Simulation summary

At the PBEsol, with HSE06's band energies level, boron arsenide (BAs) (space group P4$_{2}$/mnm) (carriers: holes) shows a full-matrix-element hole mobility along the axis where it is largest of 5300 cm²/(V s), a hole mobility perpendicular to the c axis in a tetragonal, trigonal or hexagonal crystal of 5300 cm²/(V s), a μ$_{h}$ along c (tetragonal, trigonal or hexagonal) of 2200 cm²/(V s), a hole mobility weighted by the density-of-states effective mass to the power 3/2 of 930 cm²/(V s), a momentum relaxation time τ$_{m}$ for holes of 940 fs and a magnitude of the Seebeck coefficient at a hole concentration of 10¹⁸ cm⁻³ in that model of 290 uV/K.
According to PBEsol, with HSE06's band energies, half-Heusler titanium cobalt antimonide (carriers: holes) has a full-matrix-element hole mobility along the axis where it is largest of 55 cm²/(V s), a hole mobility weighted by the density-of-states effective mass to the power 3/2 of 220 cm²/(V s), a momentum relaxation time τ$_{m}$ for holes of 36 fs, a magnitude of the Seebeck coefficient at a hole concentration of 10¹⁸ cm⁻³ in that model of 590 uV/K, an acoustic-phonon share of the inverse hole mobility 1/μ$_{h}$ (nearest 5%) of 25 % and a hole density-of-states effective mass (HSE06 bands) of 2.50 m₀.
According to PBEsol, with HSE06's band energies, Li$_{4}$In$_{3}$AlSi$_{4}$ (space group P$\bar{4}$3m) (carriers: holes) has a full-matrix-element hole mobility along the axis where it is largest of 430 cm²/(V s), a hole mobility weighted by the density-of-states effective mass to the power 3/2 of 910 cm²/(V s), a momentum relaxation time τ$_{m}$ for holes of 71 fs, a magnitude of the Seebeck coefficient at a hole concentration of 10¹⁸ cm⁻³ in that model of 480 uV/K, an acoustic-phonon share of the inverse hole mobility 1/μ$_{h}$ (nearest 5%) of 20 % and a hole density-of-states effective mass (HSE06 bands) of 1.65 m₀.
According to PBEsol, with HSE06's band energies, GaAlN$_{2}$ (space group Pmc2$_{1}$) (carriers: holes) has a full-matrix-element hole mobility along the axis where it is largest of 51 cm²/(V s), a hole mobility weighted by the density-of-states effective mass to the power 3/2 of 150 cm²/(V s), a momentum relaxation time τ$_{m}$ for holes of 40 fs, a magnitude of the Seebeck coefficient at a hole concentration of 10¹⁸ cm⁻³ in that model of 590 uV/K, an acoustic-phonon share of the inverse hole mobility 1/μ$_{h}$ (nearest 5%) of 40 % and a hole density-of-states effective mass (HSE06 bands) of 2.42 m₀.
According to PBEsol, with HSE06's band energies, CuBTe$_{2}$ (space group I$\bar{4}$2d) (carriers: holes) has a full-matrix-element hole mobility along the axis where it is largest of 4000 cm²/(V s), a hole mobility perpendicular to the c axis in a tetragonal, trigonal or hexagonal crystal of 2600 cm²/(V s), a μ$_{h}$ along c (tetragonal, trigonal or hexagonal) of 4000 cm²/(V s), a hole mobility weighted by the density-of-states effective mass to the power 3/2 of 710 cm²/(V s), a momentum relaxation time τ$_{m}$ for holes of 590 fs and a magnitude of the Seebeck coefficient at a hole concentration of 10¹⁸ cm⁻³ in that model of 290 uV/K.
According to PBEsol, with HSE06's band energies, CuAlTe2 (space group I-42d) (carriers: holes) has a full-matrix-element hole mobility along the axis where it is largest of 350 cm²/(V s), a hole mobility perpendicular to the c axis in a tetragonal, trigonal or hexagonal crystal of 270 cm²/(V s), a μ$_{h}$ along c (tetragonal, trigonal or hexagonal) of 350 cm²/(V s), a hole mobility weighted by the density-of-states effective mass to the power 3/2 of 110 cm²/(V s), a momentum relaxation time τ$_{m}$ for holes of 90 fs and a magnitude of the Seebeck coefficient at a hole concentration of 10¹⁸ cm⁻³ in that model of 390 uV/K.
According to PBEsol, with HSE06's band energies, chalcopyrite BeGeN$_{2}$ (carriers: holes) has a full-matrix-element hole mobility along the axis where it is largest of 140 cm²/(V s), a hole mobility perpendicular to the c axis in a tetragonal, trigonal or hexagonal crystal of 140 cm²/(V s), a μ$_{h}$ along c (tetragonal, trigonal or hexagonal) of 120 cm²/(V s), a hole mobility weighted by the density-of-states effective mass to the power 3/2 of 310 cm²/(V s), a momentum relaxation time τ$_{m}$ for holes of 65 fs and a magnitude of the Seebeck coefficient at a hole concentration of 10¹⁸ cm⁻³ in that model of 540 uV/K.
According to PBEsol, with HSE06's band energies, LiZrPtIn (space group F$\bar{4}$3m) (carriers: holes) has a full-matrix-element hole mobility along the axis where it is largest of 41 cm²/(V s), a hole mobility weighted by the density-of-states effective mass to the power 3/2 of 390 cm²/(V s), a momentum relaxation time τ$_{m}$ for holes of 21 fs, a magnitude of the Seebeck coefficient at a hole concentration of 10¹⁸ cm⁻³ in that model of 640 uV/K, an acoustic-phonon share of the inverse hole mobility 1/μ$_{h}$ (nearest 5%) of 0.00 % and a hole density-of-states effective mass (HSE06 bands) of 4.54 m₀.
At the PBEsol, with HSE06's band energies level, SiC (space group P-3m1) (carriers: holes) shows a full-matrix-element hole mobility along the axis where it is largest of 170 cm²/(V s), a hole mobility perpendicular to the c axis in a tetragonal, trigonal or hexagonal crystal of 170 cm²/(V s), a μ$_{h}$ along c (tetragonal, trigonal or hexagonal) of 0.0 cm²/(V s), a hole mobility weighted by the density-of-states effective mass to the power 3/2 of 460 cm²/(V s), a momentum relaxation time τ$_{m}$ for holes of 66 fs and a magnitude of the Seebeck coefficient at a hole concentration of 10¹⁸ cm⁻³ in that model of 540 uV/K.
At the PBEsol, with HSE06's band energies level, WMoS$_{4}$ (space group P$\bar{6}$m2) (carriers: holes) shows a full-matrix-element hole mobility along the axis where it is largest of 590 cm²/(V s), a hole mobility perpendicular to the c axis in a tetragonal, trigonal or hexagonal crystal of 590 cm²/(V s), a μ$_{h}$ along c (tetragonal, trigonal or hexagonal) of 280 cm²/(V s), a hole mobility weighted by the density-of-states effective mass to the power 3/2 of 270 cm²/(V s), a momentum relaxation time τ$_{m}$ for holes of 190 fs and a magnitude of the Seebeck coefficient at a hole concentration of 10¹⁸ cm⁻³ in that model of 390 uV/K.
At the PBEsol, with HSE06's band energies level, cubic boron antimonide (carriers: both) shows a full-matrix-element hole mobility along the axis where it is largest of 2400 cm²/(V s), a hole mobility weighted by the density-of-states effective mass to the power 3/2 of 850 cm²/(V s), a momentum relaxation time τ$_{m}$ for holes of 420 fs, a magnitude of the Seebeck coefficient at a hole concentration of 10¹⁸ cm⁻³ in that model of 350 uV/K, an acoustic-phonon share of the inverse hole mobility 1/μ$_{h}$ (nearest 5%) of 50 % and a hole density-of-states effective mass (HSE06 bands) of 0.51 m₀.
According to PBEsol, with HSE06's band energies, SnGeO3 (space group R-3) (carriers: holes) has a full-matrix-element hole mobility along the axis where it is largest of 120 cm²/(V s), a hole mobility perpendicular to the c axis in a tetragonal, trigonal or hexagonal crystal of 76 cm²/(V s), a μ$_{h}$ along c (tetragonal, trigonal or hexagonal) of 120 cm²/(V s), a hole mobility weighted by the density-of-states effective mass to the power 3/2 of 44 cm²/(V s), a momentum relaxation time τ$_{m}$ for holes of 29 fs and a magnitude of the Seebeck coefficient at a hole concentration of 10¹⁸ cm⁻³ in that model of 380 uV/K.
According to PBEsol, with HSE06's band energies, Al2GeTe (space group I-42d) (carriers: holes) has a full-matrix-element hole mobility along the axis where it is largest of 430 cm²/(V s), a hole mobility perpendicular to the c axis in a tetragonal, trigonal or hexagonal crystal of 430 cm²/(V s), a μ$_{h}$ along c (tetragonal, trigonal or hexagonal) of 280 cm²/(V s), a hole mobility weighted by the density-of-states effective mass to the power 3/2 of 88 cm²/(V s), a momentum relaxation time τ$_{m}$ for holes of 98 fs and a magnitude of the Seebeck coefficient at a hole concentration of 10¹⁸ cm⁻³ in that model of 340 uV/K.
According to PBEsol, with HSE06's band energies, AgAl$_{2}$AsTe$_{2}$ (space group I$\bar{4}$m2) (carriers: holes) has a full-matrix-element hole mobility along the axis where it is largest of 350 cm²/(V s), a hole mobility perpendicular to the c axis in a tetragonal, trigonal or hexagonal crystal of 350 cm²/(V s), a μ$_{h}$ along c (tetragonal, trigonal or hexagonal) of 220 cm²/(V s), a hole mobility weighted by the density-of-states effective mass to the power 3/2 of 80 cm²/(V s), a momentum relaxation time τ$_{m}$ for holes of 90 fs and a magnitude of the Seebeck coefficient at a hole concentration of 10¹⁸ cm⁻³ in that model of 340 uV/K.
At the PBEsol, with HSE06's band energies level, InAl$_{2}$Sb$_{3}$ (space group P$\bar{4}$m2) (carriers: holes) shows a full-matrix-element hole mobility along the axis where it is largest of 700 cm²/(V s), a hole mobility perpendicular to the c axis in a tetragonal, trigonal or hexagonal crystal of 700 cm²/(V s), a μ$_{h}$ along c (tetragonal, trigonal or hexagonal) of 450 cm²/(V s), a hole mobility weighted by the density-of-states effective mass to the power 3/2 of 110 cm²/(V s), a momentum relaxation time τ$_{m}$ for holes of 140 fs and a magnitude of the Seebeck coefficient at a hole concentration of 10¹⁸ cm⁻³ in that model of 320 uV/K.
At the PBEsol, with HSE06's band energies level, AgAl$_{2}$SbTe$_{2}$ (space group I$\bar{4}$m2) (carriers: holes) shows a full-matrix-element hole mobility along the axis where it is largest of 490 cm²/(V s), a hole mobility perpendicular to the c axis in a tetragonal, trigonal or hexagonal crystal of 490 cm²/(V s), a μ$_{h}$ along c (tetragonal, trigonal or hexagonal) of 310 cm²/(V s), a hole mobility weighted by the density-of-states effective mass to the power 3/2 of 87 cm²/(V s), a momentum relaxation time τ$_{m}$ for holes of 110 fs and a magnitude of the Seebeck coefficient at a hole concentration of 10¹⁸ cm⁻³ in that model of 330 uV/K.
At the PBEsol, with HSE06's band energies level, half-Heusler LuNiSb (carriers: holes) shows a full-matrix-element hole mobility along the axis where it is largest of 1000 cm²/(V s), a hole mobility weighted by the density-of-states effective mass to the power 3/2 of 350 cm²/(V s), a momentum relaxation time τ$_{m}$ for holes of 180 fs, a magnitude of the Seebeck coefficient at a hole concentration of 10¹⁸ cm⁻³ in that model of 370 uV/K, an acoustic-phonon share of the inverse hole mobility 1/μ$_{h}$ (nearest 5%) of 15 % and a hole density-of-states effective mass (HSE06 bands) of 0.49 m₀.
According to PBEsol, with HSE06's band energies, CdBeSe$_{2}$ (space group I$\bar{4}$2d) (carriers: holes) has a full-matrix-element hole mobility along the axis where it is largest of 68 cm²/(V s), a hole mobility perpendicular to the c axis in a tetragonal, trigonal or hexagonal crystal of 58 cm²/(V s), a μ$_{h}$ along c (tetragonal, trigonal or hexagonal) of 68 cm²/(V s), a hole mobility weighted by the density-of-states effective mass to the power 3/2 of 38 cm²/(V s), a momentum relaxation time τ$_{m}$ for holes of 25 fs and a magnitude of the Seebeck coefficient at a hole concentration of 10¹⁸ cm⁻³ in that model of 440 uV/K.
At the PBEsol, with HSE06's band energies level, 2H-AuAlO2 (space group P63/mmc) (carriers: holes) shows a full-matrix-element hole mobility along the axis where it is largest of 100 cm²/(V s), a hole mobility perpendicular to the c axis in a tetragonal, trigonal or hexagonal crystal of 100 cm²/(V s), a μ$_{h}$ along c (tetragonal, trigonal or hexagonal) of 13 cm²/(V s), a weighted hole mobility μ$_{w}$,h of 650 cm²/(V s), a momentum relaxation time τ$_{m}$ for holes of 33 fs and a magnitude of the Seebeck coefficient at a hole concentration of 10¹⁸ cm⁻³ in that model of 610 uV/K.
At the PBEsol, with HSE06's band energies level, ZnBe$_{3}$Te$_{4}$ (space group I$\bar{4}$2m) (carriers: holes) shows a full-matrix-element hole mobility along the axis where it is largest of 290 cm²/(V s), a hole mobility perpendicular to the c axis in a tetragonal, trigonal or hexagonal crystal of 290 cm²/(V s), a μ$_{h}$ along c (tetragonal, trigonal or hexagonal) of 270 cm²/(V s), a hole mobility weighted by the density-of-states effective mass to the power 3/2 of 91 cm²/(V s), a momentum relaxation time τ$_{m}$ for holes of 73 fs and a magnitude of the Seebeck coefficient at a hole concentration of 10¹⁸ cm⁻³ in that model of 380 uV/K.
At the PBEsol, with HSE06's band energies level, AgAlSi$_{2}$AsP$_{3}$ (space group P1) (carriers: holes) shows a full-matrix-element hole mobility along the axis where it is largest of 120 cm²/(V s), a hole mobility weighted by the density-of-states effective mass to the power 3/2 of 87 cm²/(V s), a momentum relaxation time τ$_{m}$ for holes of 22 fs, a magnitude of the Seebeck coefficient at a hole concentration of 10¹⁸ cm⁻³ in that model of 550 uV/K and a hole density-of-states effective mass (HSE06 bands) of 1.32 m₀.
According to PBEsol, with HSE06's band energies, tungsten sulfoselenide (WSeS) (space group P$\bar{3}$m1) (carriers: holes) has a full-matrix-element hole mobility along the axis where it is largest of 460 cm²/(V s), a μ$_{h}$ (basal plane) of 460 cm²/(V s), a μ$_{h}$ along c (tetragonal, trigonal or hexagonal) of 140 cm²/(V s), a hole mobility weighted by the density-of-states effective mass to the power 3/2 of 200 cm²/(V s), a momentum relaxation time τ$_{m}$ for holes of 130 fs and a magnitude of the Seebeck coefficient at a hole concentration of 10¹⁸ cm⁻³ in that model of 380 uV/K.